r2SCAN predicts that near-interfacial V_O in an amorphous Al$_2$O$_3$/InGaZn$_4$O$_7$ bilayer, both layers amorphous (at a depth of 0.2 Å in amorphous Al$_2$O$_3$ from interface 1, with 1 Al, 1 Ga and 2 Zn nearest neighbors) (remark: one site in one model; one charge is only metastable; a nearby site is lower; a lower state of another sort isn't counted; not converged with the cell's size; a lower structure may be missing; the same calculation in HSE06 missed its lab check) has a defect level (+2/+1) above E$_V$ of a-InGaZn$_4$O$_7$ of 1.98 eV and a defect level (+2/0) above E$_V$ of a-InGaZn$_4$O$_7$ of 1.61 eV.
TASK gives near-interfacial V_O in an amorphous HfO$_2$/InGaZn$_4$O$_7$ bilayer, both layers amorphous (0.6 Å deep in a-InGaZn$_4$O$_7$, measured from interface 1) (remark: one site in one model; the glass itself may hold the carrier; a nearby site is lower; a lower state of another sort isn't counted; includes a wider rearrangement of the stack; a lower structure may be missing; the same calculation in HSE06 missed its lab check) a defect level (+2/0) above E$_V$ of a-InGaZn$_4$O$_7$ of 2.00 eV.